## ordered Ga0.25Al0.75, (100)-oriented film, about 13 Å thick ({211} on the underlying cubic axes), with In for the outermost Ga
PBE results
N(E) within ~0.2 eV of EF: 0.424 states/eV per atom

## Au (gold), (111)-oriented film, about 7 Å thick, with Ag for the outermost Au
LDA results
N(E) within ~0.2 eV of EF: 0.315 states/eV per atom

## W2MoSi6 (C2/m), (100) surface, 7.8 Å film
PBEsol results
N(E) within ~0.2 eV of EF: 0.531 states/eV per atom

## B20 PtAl (P213, No. 198), (110)-oriented surface, 10.3 Å film
r²SCAN results
N(E) within ~0.2 eV of EF: 0.335 states/eV per atom

## orthorhombic CoNi3B2 (Fmm2, No. 42), (110)-oriented surface, 3.6 Å film
PBEsol results
N(E) within ~0.2 eV of EF: 0.912 states/eV per atom
electron spin polarization in an energy window around EF: -45.01 %
largest local magnetic moment (spin contribution): 1.120 μB

## VW2, (001) film, about 13 Å thick ({110} on the underlying cubic axes), with Re for the outermost W
LDA results
N(E) within ~0.2 eV of EF: 0.590 states/eV per atom

## Ba2AlSb (Amm2)
PBE+D3 results
N(E) within ~0.2 eV of EF: 0.591 states/eV per atom
average Fermi velocity: 2.666 10⁵ m/s

## orthorhombic ZrNbZn2 (Amm2, No. 38)
optB88-vdW results
N(E) within ~0.2 eV of EF: 1.148 states/eV per atom
average Fermi velocity: 2.789 10⁵ m/s

## orthorhombic Ag3Sn, (001)-oriented surface, 10.5 Å film
PBE results
N(E) within ~0.2 eV of EF: 0.304 states/eV per atom

## orthorhombic HfTaNbC3 (Imm2, No. 44), (010)-oriented surface, 4.5 Å film
r²SCAN results
N(E) within ~0.2 eV of EF: 0.357 states/eV per atom

## monoclinic AgAl5 (C2/m, No. 12), (100)-oriented surface, 21.0 Å film
WC results
remark: doubtful
N(E) within ~0.2 eV of EF: 0.384 states/eV per atom

## tetragonal NbSiAs (P4/nmm, No. 129), (100)-oriented surface, 5.2 Å film
r²SCAN results
N(E) within ~0.2 eV of EF: 0.682 states/eV per atom

## rhombohedral AgSbTe2 (silver antimony telluride) (R-3m, No. 166), (11-20)-oriented surface, 6.5 Å film
revPBE+D3(BJ) results
N(E) within ~0.2 eV of EF: 0.418 states/eV per atom

## Co2Cu3 (Immm), (001) surface, 18.9 Å film
PBEsol results
N(E) within ~0.2 eV of EF: 0.957 states/eV per atom
electron spin polarization in an energy window around EF: -65.03 %
largest local magnetic moment (spin contribution): 1.744 μB

## orthorhombic SnSi2CGe2 (Imm2, No. 44), (100)-oriented surface, 7.5 Å film
PBEsol results
remark: doubtful
N(E) within ~0.2 eV of EF: 0.233 states/eV per atom

## monoclinic Ge5C3 (Cm, No. 8), (010)-oriented surface, 8.4 Å film
rev-vdW-DF2 results
N(E) within ~0.2 eV of EF: 0.173 states/eV per atom